We ran DFT (PBEsol) on zincblende GaP (110) in F-43m (7.8 Å thick film) and found that its ionization potential is 5.40 eV. As measured, it has an ionisation energy of 5.98 eV (single crystal, (110) face, 1x1 surface).
We ran revPBE+D3(BJ) on Cu substituting for Zn in MgZnGeO4 in Imma (1 in 4) and found that its net spin moment of the cell is 1 μB and its largest spin moment on one atom is 0.750 μB.
When sphalerite ZnSe (110) (6.1 Å thick film) is calculated with DFT (PBE), the ionization potential is 5.71 eV. Experimentally, the (110) surface of ZnSe (F-43m) has an ionisation energy of 6.82 eV ((110) face, photothreshold).
When α-quartz GeO2 in P3_221 is calculated with r2SCAN meta-GGA, the calculated smallest direct gap is 4.150 eV. When it is measured, the band gap is 6.6 eV (hexagonal, quartz type).